Calculated properties

crystal & symmetry & system & functional & result \\
\hline
Bi2S & P-3m1 & - & r2SCAN+rVV10 & theoretical density 8.31 g cm⁻³; atomization energy per atom 2.93 eV per atom; DOS at E_F 0.094 per eV per atom \\
Cu8Ni4Fe3AlS16 & I-42m, no. 121 & - & r²SCAN & theoretical density 4.30 g cm⁻³; energy above the convex hull of competing phases 22 meV atom⁻¹; atomization energy per atom 4.08 eV per atom \\
HfZr3N & Pmn21, no. 31 & - & r²SCAN & theoretical density 8.06 g cm⁻³; energy above the convex hull of competing phases 17 meV atom⁻¹; atomization energy per atom 6.47 eV per atom; DOS at E_F 0.61 per eV per atom \\
Cs16W7O29 & P1, no. 1 & - & r²SCAN & theoretical density 4.91 g cm⁻³ \\
LiTlBr4 & P21/c & - & r2SCAN+rVV10 & theoretical density 4.98 g cm⁻³; energy above the convex hull of competing phases 19 meV atom⁻¹; atomization energy per atom 2.59 eV per atom \\
W3Ir3C2 & P-6m2, no. 187 & - & r²SCAN & theoretical density 18.96 g cm⁻³; atomization energy per atom 7.64 eV per atom; DOS at E_F 0.55 per eV per atom \\
Zn(OH)F & Pnma, no. 62 & - & r2SCAN+rVV10 & theoretical density 4.59 g cm⁻³; energy above the convex hull of competing phases 28 meV atom⁻¹; atomization energy per atom 3.76 eV per atom \\
La3GaO6 & Ia-3, no. 206 & no spin & r2SCAN+rVV10 & theoretical density 6.09 g cm⁻³; atomization energy per atom 6.39 eV per atom \\
CsHf8Ti16C16S12 & P-6m2, no. 187 & - & r²SCAN & theoretical density 5.93 g cm⁻³; energy above the convex hull of competing phases 83 meV atom⁻¹; atomization energy per atom 6.62 eV per atom; DOS at E_F 0.42 per eV per atom \\
CsIr4Al3Ge & P4/nmm, no. 129 & - & r2SCAN+rVV10 & theoretical density 10.83 g cm⁻³; energy above the convex hull of competing phases 66 meV atom⁻¹; atomization energy per atom 5.88 eV per atom; DOS at E_F 0.25 per eV per atom \\
Cs3InSb2 & Ibam, no. 72 & - & r2SCAN+rVV10 & theoretical density 4.54 g cm⁻³; energy above the convex hull of competing phases -3 meV atom⁻¹; atomization energy per atom 2.36 eV per atom \\
NiGe2O6 & P42/mnm & - & r2SCAN+rVV10 & theoretical density 6.13 g cm⁻³; energy above the convex hull of competing phases 44 meV atom⁻¹; atomization energy per atom 4.89 eV per atom \\
Zn2Al3Sb3Te2 & Imm2 & - & r2SCAN+rVV10 & theoretical density 4.80 g cm⁻³; energy above the convex hull of competing phases 8 meV atom⁻¹; atomization energy per atom 3.15 eV per atom \\
YIn2Te4 & R-3m, no. 166 & - & r2SCAN+rVV10 & theoretical density 5.49 g cm⁻³; energy above the convex hull of competing phases 92 meV atom⁻¹; atomization energy per atom 3.59 eV per atom; DOS at E_F 0.48 per eV per atom \\
Nb2CBi2 & R-3m, no. 166 & - & r2SCAN+rVV10 & theoretical density 9.81 g cm⁻³; energy above the convex hull of competing phases 29 meV atom⁻¹; atomization energy per atom 5.58 eV per atom; DOS at E_F 0.47 per eV per atom \\
RbAl2Hf2N5 & P-3m1, no. 164 & - & r2SCAN+rVV10 & theoretical density 7.30 g cm⁻³; energy above the convex hull of competing phases 106 meV atom⁻¹; atomization energy per atom 6.11 eV per atom \\